Computed values

HSE06 on r²SCAN geometries predicts that a Ga atom (bonded to 4 O and 1 H; to 4 O without the defect; 1.97 Å from the defect) at interstitial H (charge -1; as H on metal; nearest metals Zn at 1.6 Å, Ga at 2.0 Å, Zn at 2.2 Å, Zn at 2.8 Å and Ga at 2.9 Å) in InGaZnO4 quenched into the amorphous state at 3 K ps⁻¹ (remark: such values missed their lab check; a learned potential made the glass; usually not the lowest form at this charge) has a quadrupole coupling C_Q of ⁷¹Ga of -15.4 MHz.